Simulation summary

monoclinic HfO2 (P21/c), N–Nb defect pair (N_i–Nb_Hf), charge +1, spin 1/2, about C1 symmetry, nucleus: O with 1 Nb at 1.98 Å and 2 Hf at 2.10 to 2.14 Å, 2.9 Å from the atom with the most spin | DD-PBE0 on HSE06 geometries (remark: this charge is never the stable one) | ¹⁷O isotropic hyperfine coupling constant -3.91 MHz | axial component of the ¹⁷O hyperfine tensor, (A∥ − A_iso)/2 -2.63 MHz | net unpaired spin inside the atomic Voronoi polyhedron 0.011 electrons
initially bare Si(111), with adatoms and rest atoms (2×2), then modified (added H: 2.6 per nm²), recoil ejection of SiH from the surface, single 8.937 eV recoil event, entire SiH fragment knocked perpendicularly away from the surface, initially held by 3 Si–Si bonds with its Si atom 2.86 Å lower than the highest atom, lateral cell area 1.54 nm², 0 K | r2SCAN molecular dynamics | vertical displacement of SiH at 107.41 fs 3.51 Å
SiO2(101) (α-cristobalite, 4.9 single silanols/nm²), band of the bend of OH bonded to Si (mixed with the Si-O stretch of OH bonded to Si; motion of the slab's own bonds; one mode per cell) at the reacting site before the step O-SiMe3* + SiH(NMe2)3 → O-SiH(NMe2)2* + SiMe3(NMe2) (earlier: SiMe3(NMe2) binds at O-H and loses NMe2 as HNMe2), computational cell 1.6 nm² in area | rev-vdW-DF2 (remark: such values missed their lab check in r2SCAN+rVV10) | band position (harmonic approximation) 974 cm^-1
AlN, As dopant on an Al site, q = -1, spin 1/2, defects at 1×10²⁶ m⁻³, phonon-electron scattering omitted, mean over crystal directions | PBEsol (partly with r2SCAN force constants) + T-matrix and Boltzmann transport (remark: the same calculation in r2SCAN missed its lab check on dopants that give free carriers; leaves out scattering by the defect's spin or reorientation; from a small supercell, whose images affect the defect strongly) | LTC at room temperature with the defect modelled solely by its mass difference ΔM 168 W/(m·K)